- cubic Y<sub>2</sub>O<sub>3</sub>, Sb<sub>Y</sub>, charge +1, spin 1/2, on the Y site with 6 O at a mean 2.28 Å, about C3 symmetry, nucleus: Y with 6 O at 2.24 to 2.33 Å, 4.01 Å from the atom with the most spin, mean of 3 alike: r2SCAN on HSE06 geometries (remark: this charge is never the stable one; the isotropic part lacks core polarization) isotropic hyperfine constant a of yttrium-89 -2.29 MHz, A<sub>dip</sub>(⁸⁹Y) (A∥ = A<sub>iso</sub> + 2A_dip) -0.35 MHz
- TiC (Fm-3m), Sb diffusion via vacancies, substitutional on the Ti site, paired with V_Ti: RPBE on r2SCAN geometries (remark: not checked against measurements) solute–vacancy binding energy (positive = attractive) 1.57 eV
- V (Im-3m), [100] tensile deformation with full transverse and shear relaxation: r²SCAN (remark: this method missed its lab check; in r2SCAN an instability sets in before the peak) ideal tensile strength (ITS, first local maximum in true stress) 17.9 GPa, ratio of theoretical strength to Young's modulus (σ<sub>th</sub>/E) 0.106
- solid Nb(C9H18N)4 (C9H18N has SMILES CC(C)(C)C(=[N-])C(C)(C)C), molecular crystal, space group Pnna, 4 formula units per primitive cell: rev-vdW-DF2 volumetric mass density 1.115 g/cm³, minimum cell length 15.183 angstrom, median of the three unit-cell edge lengths 15.538 angstrom, greatest of the three unit-cell edge lengths 16.516 angstrom